DFT (r2SCAN) gives Cl_i in NbAl3 (space group I4/mmm) (competing low-energy geometry with off-lattice host Al, Cl coordination: 5 Al + 1 Nb, d(Cl–nearest ideal Al site) = 1.43 Å) (remark: not checked against measurements) a relative energy (above r2SCAN's most stable site, which has Cl next to 5 Al and 1 Nb; without zero-point energy) of 0.00 eV.